First-principles data

compound  symmetry  case  theory  remark  result
Zr5S2 (001)  C2/c, no. 15  6.4 Å slab  BEEF-vdW  -  density of states N(E) averaged over approximately E_F ± 0.2 eV 0.860 states/eV per atom
Au3Ag2In (11-20)  P-6m2, no. 187  4.4 Å slab  HSE06  doubtful  density of states N(E) averaged over approximately E_F ± 0.2 eV 0.303 states/eV per atom
silver (Ag)  -  -  WC  -  density of states N(E) averaged over approximately E_F ± 0.2 eV 0.269 states/eV per atom; average v_F 14.02 10⁵ m/s
Zr2O  P42/mnm, no. 136  -  PBEsol  -  density of states N(E) averaged over approximately E_F ± 0.2 eV 0.508 states/eV per atom
MgSc3Pd2 (110)  P4/mmm, no. 123  4.7 Å slab  PBEsol  -  density of states N(E) averaged over approximately E_F ± 0.2 eV 1.044 states/eV per atom
TiW3  Immm  (010) surface, 4.4 Å film  r2SCAN  -  density of states N(E) averaged over approximately E_F ± 0.2 eV 1.123 states/eV per atom
BaInTeO6 (11-20)  P312, no. 149  5.5 Å slab  HSE06  -  density of states N(E) averaged over approximately E_F ± 0.2 eV 0.568 states/eV per atom
MoIr8  -  (100) film, about 8 Å thick ({110} on the underlying cubic axes)  SOGGA  -  density of states N(E) averaged over approximately E_F ± 0.2 eV 1.048 states/eV per atom
Hf4Mn  I4/m  (110) surface, 10.9 Å film  HSE06  -  density of states N(E) averaged over approximately E_F ± 0.2 eV 0.945 states/eV per atom
KOsOBr4  C2/m, no. 12  -  vdW-DF-cx  -  density of states N(E) averaged over approximately E_F ± 0.2 eV 0.922 states/eV per atom; largest local magnetic moment (spin contribution) 0.002 μ_B
HfAuIn  I4/mmm  (110) surface, 4.8 Å film  HSE06  -  density of states N(E) averaged over approximately E_F ± 0.2 eV 0.632 states/eV per atom
Sc4IrCoNi2 (11-20)  R-3m, no. 166  11.1 Å slab  r2SCAN+rVV10  -  density of states N(E) averaged over approximately E_F ± 0.2 eV 0.576 states/eV per atom
ScNi8P2 (001)  C2/m, no. 12  13.4 Å slab  PBEsol  -  density of states N(E) averaged over approximately E_F ± 0.2 eV 0.684 states/eV per atom
B3NPAs  Cm, no. 8  -  HSE06  -  density of states N(E) averaged over approximately E_F ± 0.2 eV 0.043 states/eV per atom
NbPd  -  thin (101)-oriented layer, approximately 9 Å thick, {111} in cubic notation  HSE06  -  density of states N(E) averaged over approximately E_F ± 0.2 eV 0.633 states/eV per atom
manganese disulfide (MnS2)  R-3m, no. 166  isolated sheet, 2 ML  rVV10  -  density of states N(E) averaged over approximately E_F ± 0.2 eV 0.274 states/eV per atom; degree of spin polarisation around E_F -28.09 %; largest local magnetic moment (spin contribution) 2.853 μ_B; magnetocrystalline anisotropy energy E_MCA (positive favors an easy axis) -0.011 meV per atom; E_MCA/A of the film (> 0 for easy axis) -0.104 mJ/m²; orbital magnetic moment of the most magnetic element 0.001 μ_B
Ir4Al  -  (100) film, about 9 Å thick ({310} on the underlying cubic axes)  HSE06  -  density of states N(E) averaged over approximately E_F ± 0.2 eV 0.513 states/eV per atom
PdNi2InSb (11-20)  P3m1, no. 156  6.3 Å slab  r2SCAN+rVV10  -  density of states N(E) averaged over approximately E_F ± 0.2 eV 0.636 states/eV per atom
Cu3Sn (11-20)  P63/mmc, no. 194  13.7 Å slab  HSE06  -  density of states N(E) averaged over approximately E_F ± 0.2 eV 0.258 states/eV per atom
Pd2NiTe6  C2/m  -  r2SCAN  -  density of states N(E) averaged over approximately E_F ± 0.2 eV 0.440 states/eV per atom
Ba2La4Sb3O2  I4/mmm  (101) surface, 14.5 Å film  r2SCAN  -  density of states N(E) averaged over approximately E_F ± 0.2 eV 0.606 states/eV per atom
Sc3NiZn2  P4/mmm, no. 123  -  r2SCAN  -  density of states N(E) averaged over approximately E_F ± 0.2 eV 0.684 states/eV per atom
MgLaCuZn (110)  F-43m, no. 216  7.3 Å slab  MS-PBEl  -  density of states N(E) averaged over approximately E_F ± 0.2 eV 0.845 states/eV per atom
AgCu4 (110)  I4/mmm, no. 139  5.6 Å slab  HSE06  doubtful  density of states N(E) averaged over approximately E_F ± 0.2 eV 0.257 states/eV per atom
Sc2W2C3 (001)  C2/m, no. 12  10.3 Å slab  HSE12  -  density of states N(E) averaged over approximately E_F ± 0.2 eV 0.452 states/eV per atom
Mg5HfAg4  P4/mmm  -  MS-PBEl  -  density of states N(E) averaged over approximately E_F ± 0.2 eV 0.462 states/eV per atom
Rh3PtAl4  P4/mmm  (110) surface, 8.3 Å film  r2SCAN+SOC  -  density of states N(E) averaged over approximately E_F ± 0.2 eV 0.395 states/eV per atom
V5Ru2 (100)  C2/m, no. 12  4.6 Å slab  optB88-vdW  -  density of states N(E) averaged over approximately E_F ± 0.2 eV 1.558 states/eV per atom
Ti5Co6Cu (001)  Immm, no. 71  12.1 Å slab  r2SCAN  -  density of states N(E) averaged over approximately E_F ± 0.2 eV 0.788 states/eV per atom
CaPd2PAs  I4mm  (100) surface, 8.4 Å film  r2SCAN+D3(BJ)  -  density of states N(E) averaged over approximately E_F ± 0.2 eV 0.352 states/eV per atom
MgAu8Al2 (110)  C2/m, no. 12  7.7 Å slab  WC  doubtful  density of states N(E) averaged over approximately E_F ± 0.2 eV 0.288 states/eV per atom
PdAu2Sn4  C2/m  (010) surface, 10.4 Å film  vdW-DF3-opt2  -  density of states N(E) averaged over approximately E_F ± 0.2 eV 0.454 states/eV per atom